First-principles data

formula & system & method & remark & mean length of the stretching bonds [Å] \\
\hline
hydroxylated α-cristobalite SiO₂(101) (single silanols, 4.9 OH/nm²) & band of the Hf-O stretch of O bonded to C and Hf (the lower in wavenumber of 2 such; one mode per cell) at the reacting site after the step O-H* + Hf(OEt)4 → O-Hf(OEt)3* + EtOH, 1.6 nm² cell & rev-vdW-DF2 & the product may have lower forms & 1.955 \\